compound  space group  case  theory  remark  result
hydroxylated α-Al2O3(0001), with 15.3 bridging OH per nm²  -  C atom (in C13H17HfO; bonded to 3 C) of the adsorbed product of the step O-H* + Hf(MeCp)2Me(OMe) → O-Hf(MeCp)2(OMe)* + CH4, coverage 0.73 per nm²  r²SCAN on r²SCAN+rVV10 geometries  the product may have lower forms  Bader atomic charge q(C) in the electronic ground state -0.12 e; Bader atomic charge q(C) in the core-hole final state, hole charge counted -1.21 e; number of electrons gained by the adsorbate on core-hole formation from Bader analysis, which overestimates the charge transfer 0.13
zinc-blende-type ZnO alloyed with Li and Ga at cation fractions of 8.33% and 8.33%, respectively  -  relaxed lattice parameters and positions (zero stress), one Zn40Li4Ga4O48 SQS, no configurational averaging  HSE06 on r²SCAN+rVV10 geometries  this method missed its lab check  theoretical Eg (counting any defect levels) 2.44 eV
an adatom of F on free-standing monolayer arsenene (buckled honeycomb)  -  -  dielectric-dependent range-separated hybrid r²SCAN  -  charge state with the lowest formation energy at midgap EF 0.00 e; q_max (stable charge states) 1 e; smallest stable q (signed) -1 e
MoSn2  P6222  r2SCAN structure  PBEsol + Boltzmann transport with a constant mean free path  the same calculation in r2SCAN missed its lab check; so anisotropic that a polycrystal's value can lie far from the mean  apparent carrier conc. n_Hall at 295 K (from magnitude of avg. RH) 1.48 ×10²² cm⁻³; Hall mobility per nm of mean free path at 295 K 1.41 cm² V⁻¹ s⁻¹
the gas-phase dissociative ionization e⁻ + Co(MeCp)H → Co(MeCp) + H⁺ + 2 e⁻  -  -  B2GP-PLYP-D3(BJ)//ωB97X-D3(BJ)  not checked against measurements  minimum energy thermochemically required for the reaction at 0 K 16.24 eV
tetragonal (P42/nmc) phase of Hf0.5Zr0.5O2 doped with Be on 3.12% of cation sites, with 1.56% of the O sites vacant for charge compensation  -  polar-phase (001) in-plane lattice, ε∥ = +2%, this phase in its lowest-energy epitaxial orientation, single quasirandom Zr16Hf15BeO63 supercell  r²SCAN+rVV10  not checked against measurements; the tetragonal cell is distorted, and is tetragonal only on average  smallest pseudocubic lattice constant 5.027 Å; intermediate edge length of the pseudocubic cell 5.139 Å; length of the longest pseudocubic cell edge 5.349 Å
Lu atom adsorbed on the mixed Lu–Si termination of CrB-type LuSi(001)  -  ideal truncation of the bulk crystal  r²SCAN + transition-state theory with r²SCAN vibrations  this method missed its lab check on pure metals' adatoms; uses lower magnetic states in which it wasn't relaxed; this ideal face wouldn't be stable in equilibrium  log10 D of the defect itself, not weighted by its concentration, in cm²/s at 300 °C across [100] -15.5; common logarithm of the surface mass-transport product δD (cm³/s) across [100] in stoichiometric material at 100 °C -52.9; common logarithm of the surface mass-transport product δD (cm³/s) across [100] in stoichiometric material at 300 °C -37.6; common logarithm of the surface mass-transport product δD (cm³/s) across [100] in stoichiometric material at 400 °C -33.4
isolated neutral Zn–Rh atom pair  -  lowest-energy state found, classical scattering from the repulsive branch, Zn incident on Rh at rest, as a function of laboratory energy  scalar-relativistic r²SCAN  not checked against measurements  nuclear stopping cross section at 164 eV 322 eV Å²; nuclear stopping cross section at 491 eV 609 eV Å²; nuclear stopping cross section at 1635 eV 1110 eV Å²; nuclear stopping cross section at 4906 eV 1830 eV Å²
Ru on Se's site in free-standing monolayer 2H-WSe2  -  -  r²SCAN+rVV10  not checked against measurements  formation energy when neutral (from hcp Ru and solid Se) 4.59 eV
a-In-Zn-O (cation ratio In:Zn = 5:1)  -  O atom (bonded to 3 In and 1 Zn at 2.07 to 2.20 Å), pristine structure from quench run 1  r²SCAN with semicore states  such values missed their lab check; a learned potential made the glass  ¹⁷O C_Q 3.94 MHz
defect of charge +2 consisting of holes self-trapped as a peroxide in an amorphous oxide of indium, gallium and zinc in the atomic ratio 1:1:4  -  on atoms up to a few Å from a valence-band-edge O atom initially bound to Zn at 1.86 and 1.89 Å and to In at 1.97 Å, Fermi energy at the conduction band edge, with respect to the perfect film  r2SCAN  a learned potential made the glass; not checked against measurements, and a related check on crystals missed; one site in one model; the holes would rather be in the valence band  formation energy of the defect in the +2 charge state 3.68 eV
Σ5 (310)[001] symmetric tilt GB in CsCl-type NiAl with S on Ni sites  -  number of solute atoms per unit GB area = 3.86 nm⁻²  r²SCAN + Landauer transport  this method missed its lab check on pure metals' clean boundaries; may not be converged  RA_doped − RA_clean 0.749 fΩ m²; resistance-area product 1.32 fΩ m²; mean electron reflectivity 56.9 %; Landauer–Büttiker conductance per unit area 0.4304 ×10¹⁵ S/m²
CH2C(CH)O adsorbed on Ru(10-15)  -  -  rev-vdW-DF2  -  total net Bader charge summed over the adsorbate atoms -0.96 e; work function change upon adsorption at one adsorbate per 1.35 nm² -0.01 eV; largest harmonic frequency of the adsorbed species 3085 cm-1
amorphous HfO2 with 6.7 OH per nm²  -  reaction O-H* + HfCl4 → O-HfCl3* + HCl at a full inhibitor layer of butylamine (bound by BuNH2 + OH* → C4H10N* + H2O; 4.2 per nm²), less one molecule per cell,, 1.19 nm² cell, gas at 10 Pa  transition-state theory on ωB97M-V//r²SCAN+rVV10  not checked against measurements; an unconfirmed saddle; one patch of a glass that a learned potential made; the separated products may be too high; with estimated vibrations  log10 of the site-normalised net rate (s⁻¹) at 150 °C, parallel reactions not considered -0.3; log10 of the site-normalised net rate (s⁻¹) at 250 °C, parallel reactions not considered 2.2; log10 of the site-normalised net rate (s⁻¹) at 350 °C, parallel reactions not considered 3.7
bond scission of adsorbed HCHO that gives HCO* and H* on rhodium (111)  -  -  harmonic transition-state theory on optB88-vdW//rev-vdW-DF2  the same calculation in rev-vdW-DF2 missed its lab check on barriers  decadic logarithm of the forward rate coefficient in s⁻¹ at 200 °C 12.1; decadic logarithm of the forward rate coefficient in s⁻¹ at 300 °C 12.3; decadic logarithm of the forward rate coefficient in s⁻¹ at 400 °C 12.5; log10(k_rev/s⁻¹) at 300 °C, per site at unit coverages 7.2; common logarithm of the reaction probability per molecule striking the surface from the gas at 300 °C 0.0
Σ7 (321)[-111] symmetric tilt grain boundary in rock-salt ZrN  -  -  PBEsol  not checked against measurements  W_sep 2.91 J/m^2
decomposition of adsorbed CH3CHCHC to adsorbed CH3CCHC and adsorbed H on silicon-terminated HfSi(210) (indexed with b < c < a)  -  -  r²SCAN+rVV10//rev-vdW-DF2  not checked against measurements  energy of reaction with all species adsorbed separately 0.06 eV
aqueous cleavage of the Si-N bond of Si(OH)2-NH in the ring Si(OH)2NH(SiH2NH)2 (a cluster model of silicon nitride) by water  -  direct pathway with no adduct intermediate, in pure water, 3 extra water molecules treated explicitly  ωB97M-V/SMD//B3LYP-D4  this method missed its lab check; the change with temperature is unreliable; ωB97M-V's Si-N barriers are far below those from measured etch rates  activation free energy at 80 °C (largest rise from the reactants or any earlier minimum) 102.9 kJ/mol; log₁₀(k_TST/s⁻¹) per bond (pure H₂O, 80 °C) -2.3; activation free energy at 160 °C (largest rise from the reactants or any earlier minimum) 116.6 kJ/mol; log₁₀(k_TST/s⁻¹) per bond (pure H₂O, 160 °C) -1.1
amorphous InGaZnO4 (a-InGaZnO4)  -  O atom (bonded to 2 Ga and 1 Zn at 1.83 to 1.88 Å), pristine structure from quench run 2  r2SCAN  such values missed their lab check; a learned potential made the glass  ¹⁷O C_Q 5.16 MHz; asymmetry parameter η of the electric field gradient tensor 0.31
the reaction CH3NH* → CH3* + NH* on Al-terminated Al3Ti(110)  -  -  harmonic transition-state theory on RPBE//rev-vdW-DF2  -  decadic logarithm of the forward rate coefficient in s⁻¹ at 200 °C -5.1; decadic logarithm of the forward rate coefficient in s⁻¹ at 300 °C -1.8; decadic logarithm of the forward rate coefficient in s⁻¹ at 400 °C 0.6; log10(k_rev/s⁻¹) at 300 °C, per site at unit coverages -6.7
the reaction Al(N(CH3)2)2F* → Al(N(CH3)2)2* + F* on Al-terminated γ-TiAl(110)  -  -  harmonic transition-state theory on optB88-vdW//rev-vdW-DF2  the same calculation in rev-vdW-DF2 missed its lab check on barriers  decadic logarithm of the forward rate coefficient in s⁻¹ at 200 °C 6.4; decadic logarithm of the forward rate coefficient in s⁻¹ at 300 °C 7.6; decadic logarithm of the forward rate coefficient in s⁻¹ at 400 °C 8.5; log10(k_rev/s⁻¹) at 300 °C, per site at unit coverages 11.3; common logarithm of the reaction probability per molecule striking the surface from the gas at 300 °C 0.0
boundary in a bicrystal of WC-type MoP twinned on (33-61)  -  -  PBEsol + Landauer transport  the same calculation in r2SCAN missed its lab check on pure metals' clean boundaries  resistance-area product 2.43 fΩ m²; mean electron reflectivity 60.3 %; Landauer–Büttiker conductance per unit area 0.2479 ×10¹⁵ S/m²
aqueous reaction between the HF2⁻ anion and SiH3-Cl that breaks the Si–Cl bond  -  1 M etchant, 3 more waters treated explicitly, associative channel  ωB97M-V/SMD//B3LYP-D4  this method missed its lab check; rough, as its top isn't a saddle  gas-phase electronic contribution to ΔG‡ at 25 °C -48.1 kJ/mol; ΔΔG‡_solv (continuum model, 25 °C) 30.6 kJ/mol; ΔZPE term of the free-energy barrier ΔG‡ at 25 °C 2.2 kJ/mol; ΔH_therm contribution to ΔG‡(25 °C) 3.4 kJ/mol; entropy correction (-TΔS) to the Gibbs activation energy at 25 °C 36.5 kJ/mol
gas-phase ion-pair formation e⁻ + Rh(EtCp)(C2H4) → Rh(EtCp)⁻ + C2H4⁺ + e⁻  -  -  ωB97M-V//ωB97X-D3(BJ)  not checked against measurements  minimum energy thermochemically required for the reaction at 0 K 11.48 eV
LuRu2Si2  #139  crystal structure from r2SCAN  LAK + Boltzmann transport with a constant mean free path  the same calculation in r2SCAN missed its lab check  apparent carrier conc. n_Hall at 295 K (from magnitude of avg. RH) 4.01 ×10²² cm⁻³; Hall mobility per nm of mean free path at 295 K 1.21 cm² V⁻¹ s⁻¹
gas-phase ion-pair formation e⁻ + MoO2Cl2(py) → MoOCl2(py)⁺ + O⁻ + e⁻  -  py: pyridine  PBE0-D3(BJ)//ωB97X-D3(BJ)  not checked against measurements  minimum energy thermochemically required for the reaction at 0 K 10.92 eV
AlN(10-10) passivated with one NH2 group on every outermost Al and one H atom on every outermost N  -  band of the antisymmetric N-C stretch of CH3 bonded to N (mixed with the skeletal bend at Hf bonded to five N; 2 modes per cell) at the reacting site after the step N-H* + Hf(NMe2)4 → N-Hf(NMe2)3* + HNMe2, simulation cell of 0.9 nm²  r²SCAN+rVV10  noisy force constants; the product may have lower forms  harmonic wave number of the lowest-energy mode in the band 1164 cm-1; highest harmonic frequency in the band 1179 cm-1; harmonic vibrational frequency for an electric field normal to the surface 1164 cm-1; harmonic wavenumber for an electric field parallel to the surface 1172 cm-1
InCl3 adsorbate on a clean RuAl(110) substrate  -  coverage 1.00 per nm², reacted: split into InCl (on Ru) and 2 × Cl (on Al and Ru), 2 In-Cl bonds opened  vdW-DF2  -  closest bonding distance of adsorbate In to surface Ru 2.78 Å
a single Mo adatom on β-Si3N4(10-10) with 4.5 NH2 and 4.5 NH per nm²  -  unreacted with the surface  rev-vdW-DF2  the same calculation in r2SCAN+rVV10 missed its lab check; may include a change of the surface itself; rests on an intact structure that is metastable against reacting with the surface  single-atom adsorption strength relative to the gas-phase atom (higher = more strongly bound) 0.73 eV
diamond cubic Si  -  H-Pd pair (H(i)–Pd(Si)), charge +1, Cs symmetry, local vibrational mode: the highest of 2, mainly a stretch of Pd-H  r2SCAN  -  change in harmonic wavenumber upon deuteration at the defect's H site -449.0 cm-1; harmonic H/D frequency ratio with the defect's H replaced by D 1.408
unmodified TiN (100) surface  -  ordered monolayer of the carboxylic acid C13H10O2 (R-COOH → RCOO* + ½ H2, R = biphenyl-4-yl), packing density 3.74 molecules/nm², 1 per supercell  optB88-vdW on rev-vdW-DF2 geometries  this kind of calculation missed its lab check; such changes were mostly too negative; noisy by about 0.05 eV  Φ_coated − Φ_uncoated -0.13 eV
TiPdSi  #62  r2SCAN-optimized geometry with lattice parameters b < a < c  LAK + Boltzmann transport with a constant mean free path  the same calculation in r2SCAN missed its lab check  apparent carrier conc. n_Hall at 295 K (from magnitude of avg. RH) 0.122 ×10²² cm⁻³; Hall mobility per nm of mean free path at 295 K 4.80 cm² V⁻¹ s⁻¹